Calculations on Bi2 Nb1 O5 [P2/c] with r2SCAN+rVV10 yield a computed band gap of 0.0 eV.
With r2SCAN+DMFT at 600 K with a fixed double counting, paramagnetic, we obtain for Ga1 Mn6 Nb4 Zn1 [P3̄m1] (double counting: fixed, bands: r2scan, kelvin: 600) a band gap of the paramagnetic state from DMFT of 0.0 eV, a DMFT mass enhancement of 1.45, a DMFT-calculated electronic heat capacity coefficient per f.u. of 47.0 mJ/(mol K²), a largest persistent on-site moment along one axis in the paramagnetic DMFT solution of 0.51 Bohr magnetons and a maximum instantaneous local moment along a single axis (DMFT) of 2.00 Bohr magnetons.
With r2SCAN meta-GGA, we obtain for Ag2 Ge1 In1 [P2₁/m] (no spin) a cell volume per atom of 21 Å³ per atom.
Calculations on Al1 In1 O4 Sn1 [C2/m] with r2SCAN+rVV10 yield an enthalpy of formation of -2.2 eV/atom.
With r2SCAN meta-GGA, we obtain for Ba3 In1 Sb4 Y1 [P2₁/c] an enthalpy of formation of -1.1 eV/atom.
With r2SCAN meta-GGA, we obtain for Hg2 K2 O4 [Cmmm] a rigidity modulus of 12 GPa and a Young modulus of 33 GPa.
Calculations on the (110) facet of Fe2 Mn1 O4 [Imma] with r2SCAN+U yield a surface energy σ of 1.0 J m-2.
Calculations on NdYSc2O6 [Pmc21] with r2SCAN meta-GGA yield a cell volume per atom of 13 Å³ per atom.